Computed values

Cd₆SeSTe₄ [P3, no. 143] (+2.4% strain along [1-100], no Poisson relaxation) was studied in r²SCAN, where its m_h* (harmonic average over directions) equals 0.260 m₀, its E_strained − E_unstrained equals 3.166 meV per atom and its uniaxial stress (tension positive) equals 1.481 GPa.
BaSrSnTiO₆ [Pmmm, no. 47] (+0.5% strain applied along the [001] axis) was studied in PBEsol, where its longest Sr bond length in the first coordination shell equals 2.860 Å and its average Poisson strain equals -0.122 %.
W₅Mo₂N₇ [P-6m2, no. 187] (at 6 GPa) was studied in LAK, where its mean atomic volume equals 10.2 Å³/atom.
Within GW (G0W0@PBE), ScSbSe₂Te [R3m, no. 160] is found to have a calculated band gap of 1.44 eV.
Within GFN1-xTB (tight binding), cubic gallium(III) phosphide ((110) in-plane biaxial strain of +2%) is found to have a softest optical mode frequency at q = 0 (negative if unstable) of 276.4 cm^-1.
fluorite-type cobalt disilicide was studied in PW91, where its density of states within about 0.2 eV of the Fermi energy equals 0.339 states/eV per atom and its average Fermi velocity equals 7.551 10⁵ m/s.
Within PBEsol, Sc₃LuN [Pm-3m, no. 221] is found to have a density of states within about 0.2 eV of the Fermi energy of 1.563 states/eV per atom, a Hill-averaged shear modulus G_H of 27.63 GPa, a VRH-averaged elastic modulus E of 74.85 GPa, a C11 of 104.8 GPa, a C12 of 76.24 GPa and a C44 of 42.84 GPa.
sphalerite-type cadmium(II) selenide ((111) in-plane biaxial strain of +1.5%) was studied in PBEsol0, where its calculated lowest direct bandgap equals 1.674 eV. Experiment gives unstrained CdSe (sphalerite, F-43m) a band gap of 1.7 eV (300 K, direct).
Within PBEsol, In₃GaP₄ [R3m, no. 160] is found to have a mean atomic volume of 24.1 Å³/atom.
silicon dioxide [C2/c, no. 15] (+0.8% strain applied along the [001] axis) was studied in BKS (force field) (remark: doubtful: it relaxed to a cell whose proportions differ from the given one's by over 8%), where its E_strained − E_unstrained equals 0.214 meV per atom and its uniaxial stress (tension positive) equals 0.616 GPa.
Within PET-OMAD-S (machine-learned potential), Ru₂IrAg [Pmm2, no. 25] is found to have a compression modulus of 260 GPa.
A 2D sheet of tin(IV) sulfide was studied in HSE06, where its calculated band gap equals 2.40 eV.
Within PBE+SOC, Al2PAs [R3m] is found to have a conduction-band effective mass of 0.33 m₀.
SnGe₄SeTe₄ [Cm, no. 8] (+2% (010) biaxial strain, out-of-plane dimension fixed) was studied in r²SCAN, where its conduction-band effective mass equals 0.24 m₀.
Al3NP2 [P3m1] (on the lattice of Ga3NP2) was studied in PET-OMat-S (machine-learned potential) (remark: without LO-TO splitting), where its maximum zone-center phonon frequency (no LO-TO splitting) equals 645 cm^-1.
Ga₂AlPAs₂ [P3m1, no. 156] ((11-20) in-plane biaxial strain of -0.75%) was studied in r²SCAN, where its m_h* (harmonic average over directions) equals 0.195 m₀, its E_strained − E_unstrained equals 1.340 meV per atom and its mean biaxial stress (tension positive) equals -1.312 GPa.
La₂Al₂I [P6₃/mmc, no. 194] was studied in PET-OMat-S (machine-learned potential), where its formation energy equals -0.85 eV atom⁻¹.
K₄AlTaCl₁₂ [R-3m, no. 166] ((10-10) in-plane biaxial strain of +0.8%) was studied in AM05, where its calculated lowest direct bandgap equals 1.165 eV.
Ga₃AlN₄ [P3m1, no. 156] (-2.25% strain applied along the [0001] axis) was studied in PET-OMAD-S+D3(BJ) (machine-learned potential), where its mean atomic volume equals 10.8 Å³/atom.
Within PBEsol, antiperovskite Mn₃GaC [Pm-3m, no. 221] (AFM, alternating (111) planes) is found to have a density of states within about 0.4 eV of the Fermi energy of 0.873 states/eV per atom, a maximum spin magnetic moment on a single atom of 1.425 Bohr magnetons and an energy referenced to the solution from a ferromagnetic initial guess of 12.25 meV per Mn atom. As measured, Mn3GaC (cubic, Pm-3m) has an ordered moment of 1.8 μB (for Mn, 4.2 K).
HfPtS2Te2 [Pm] was studied in PBE, where its density of states within about 0.2 eV of the Fermi energy equals 0.155 states/eV per atom.
Within MACE-MPA-0+D3(BJ) (machine-learned potential), RbNaO₈I₂ [R3m, no. 160] (remark: doubtful: it relaxed to a cell whose proportions differ from the given one's by over 8%) is found to have a mean atomic volume of 30.6 Å³/atom.
Cs₅Sr₂As₃ [I4/mmm, no. 139] ((100) in-plane biaxial strain of -0.75%) was studied in PBEsol, where its calculated band gap equals 0.30 eV.
Within PBE, SnGe₂SiO₈ [P3, no. 143] (at 5 GPa) is found to have a conduction-band effective mass of 0.52 m₀.